First-principles data

[r²SCAN] SrPd4BiAs2 (space group P4/mmm): Bi quadrupolar coupling constant CQ (absolute value) = 178 MHz, highest ν_NQR(Bi) = 29.7 MHz, electric field gradient Vzz at As = 14.4 ×10²¹ V/m², EFG asymmetry parameter η at the As site = 0.00, As quadrupolar coupling constant CQ (absolute value) = 108 MHz, highest ν_NQR(As) = 54.1 MHz